{"formula": "As2CoFe", "sg": "Pmn21", "case": "(1 0 0) surface, 8.5 Å film", "xc": "PBE", "remark": "doubtful", "calculated band gap [eV]": 0.00}
{"formula": "epsilon-H2Hf", "case": "neutral interstitial nitrogen atom (N_i), 24-atom cell, H-rich", "xc": "PET-OMat-S (machine-learned potential)", "E_f [eV]": -0.78}